First-principles data

Ti3SnO7 in P-1 by Meep, on r²SCAN with the gap of HSE06 → flat-lens zone efficiency η under 633 nm illumination 59 %
TlBiTi2O6 in R3m by Meep, on r²SCAN with the gap of HSE06 → flat-lens zone efficiency η under 633 nm illumination 68 %